DFT results

ClCsO4 [#215] by DFT-HSE06 => calculated smallest valence-to-conduction band separation at the same k-point 7.28 eV, density ρ 2.85 g/cm³, formation energy with respect to competing phases 98 meV atom⁻¹; vs measured: ClCsO4 (H0_2, Pnma): density = 3.327 g/cm³
GaPtTi [#194] by r2SCAN+rVV10 => density ρ 11.45 g/cm³, formation energy with respect to competing phases 12 meV atom⁻¹, E_coh per atom 5.59 eV/atom, DOS at EF 0.43 per eV per atom